Calculated properties

## Ti2Fe3Al (space group P4/mmm)
DFT (r2SCAN) results
interband ε2 at 3 eV: 27
interband ε2 at 5 eV: 11

## CaAg₁₁Al (space group C2/m)
DFT (r2SCAN) results
interband ε2 at 3 eV: 2.5
interband ε2 at 5 eV: 4.1

## Nb₁₄S₅ (space group Pnma)
DFT (r2SCAN) results
interband ε2 at 0.5 eV: 109
interband ε2 at 0.75 eV: 76
interband ε2 at 1 eV: 60
interband ε2 at 1.25 eV: 45
interband ε2 at 1.5 eV: 36
interband ε2 at 2 eV: 27

## CuAu (space group Pm3̄m)
DFT (r2SCAN) results
interband ε2 at 0.5 eV: 18
interband ε2 at 0.75 eV: 4.1
interband ε2 at 1 eV: 1.7
interband ε2 at 1.25 eV: 0.89
interband ε2 at 1.5 eV: 1.8
interband ε2 at 2 eV: 5.4

## Sc₄NS (space group C2/m)
DFT (r2SCAN) results
interband ε2 at 3 eV: 6.5
interband ε2 at 5 eV: 5.9

## TiV8Mo3 (space group P3m1)
DFT (r2SCAN) results
interband ε2 at 0.5 eV: 69
interband ε2 at 0.75 eV: 57
interband ε2 at 1 eV: 56
interband ε2 at 1.25 eV: 50
interband ε2 at 1.5 eV: 46
interband ε2 at 2 eV: 35

## Sr2GaTiO6 (space group Fm-3m)
DFT (r2SCAN) results
interband ε2 at 0.5 eV: 7.1
interband ε2 at 0.75 eV: 1.9
interband ε2 at 1 eV: 0.74
interband ε2 at 1.25 eV: 0.41
interband ε2 at 1.5 eV: 0.30
interband ε2 at 2 eV: 0.31

## Ti₆GaSb₂ (space group P6̄2m)
DFT (r2SCAN) results
interband ε2 at 0.5 eV: 53
interband ε2 at 0.75 eV: 52
interband ε2 at 1 eV: 38
interband ε2 at 1.25 eV: 33
interband ε2 at 1.5 eV: 28
interband ε2 at 2 eV: 16